La2BaO4 (space group C2/c) by r2SCAN shifted to the HSE06 gap -> refractive index at 589 nm at 14° to the c axis 1.95, refractive index n along [010] at λ = 589 nm 1.96, index of refraction at 589 nm along a principal axis tilted 14° from a 1.97
BeLuTlS3 (space group Cmcm) by r2SCAN shifted to the HSE06 gap -> real part of the refractive index for E ∥ a at 589 nm 2.56, refractive index n along [010] at λ = 589 nm 2.52, refractive index along the c axis at 589 nm 2.49
TmNaBr4 (space group P2/m) by r2SCAN+rVV10 shifted to the HSE06 gap -> index of refraction at 589 nm along a principal axis tilted 32° from a 1.82, refractive index n along [010] at λ = 589 nm 1.86, refractive index at 589 nm at 31° to the c axis 1.88
BiNaCs (space group P-1) by r2SCAN shifted to the HSE06 gap + spin-orbit coupling -> index of refraction at 589 nm along a principal axis tilted 48° from a 2.13, refractive index at 589 nm in a direction 18° from the b axis 2.88, refractive index at 589 nm at 30° to the c axis 2.90
ReRb2ClF5 (space group I4mm) by r2SCAN shifted to the HSE06 gap -> n_o(589 nm) 1.54, refractive index along the c axis at 589 nm 1.61
PbY2Br2 (space group R-3m) by r2SCAN+rVV10 shifted to the HSE06 gap -> n_o(589 nm) 1.54, refractive index along the c axis at 589 nm 3.54
PaYPb2S6 (space group R3) by r2SCAN+rVV10 shifted to the HSE06 gap -> n_o(589 nm) 2.87, refractive index along the c axis at 589 nm 2.77
Ta2MnSr3O9 (space group P-3m1) by r2SCAN+U shifted to the HSE06 gap -> n_o(589 nm) 2.07, refractive index along the c axis at 589 nm 2.06
FrCrMo2O8 (space group P-3m1) by r2SCAN+U shifted to the HSE06 gap -> n_o(589 nm) 1.92, refractive index along the c axis at 589 nm 1.90
Cu2GdLaO2S2 (space group P4mm) by r2SCAN shifted to the HSE06 gap -> n_o(589 nm) 2.73, refractive index along the c axis at 589 nm 2.57
CuLiGeF6 (space group P-31c) by r2SCAN shifted to the HSE06 gap -> n_o(589 nm) 1.57, refractive index along the c axis at 589 nm 1.58
RbGeIBr2 (space group P2_1/m) by r2SCAN+rVV10 shifted to the HSE06 gap -> index of refraction at 589 nm almost perpendicular to the ab-plane 1.98, refractive index n along [010] at λ = 589 nm 2.07, index of refraction at 589 nm along a principal axis tilted 4° from a 2.33
CoBiF6 (space group P-1) by r2SCAN+U shifted to the HSE06 gap -> index of refraction at 589 nm along a principal axis tilted 50° from a 1.74, refractive index at 589 nm at 29° to the c axis 1.78, index of refraction at 589 nm along a principal axis tilted 54° from a 1.82
alpha-trimagnesium dibismuthide (space group P-3m1) by r2SCAN+rVV10 shifted to the HSE06 gap -> n_o(589 nm) 4.91, refractive index along the c axis at 589 nm 4.98
Cr9Ga3SrO19 (space group P6_3/mmc) by r2SCAN+U shifted to the HSE06 gap -> n_o(589 nm) 2.16, refractive index along the c axis at 589 nm 2.12
C20H24N4O8 (space group P-1) by r2SCAN+rVV10 shifted to the HSE06 gap -> index of refraction at 589 nm along a principal axis tilted 27° from a 1.56, refractive index n along b* at 589 nm 1.79, refractive index at 589 nm at 31° to the c axis 1.98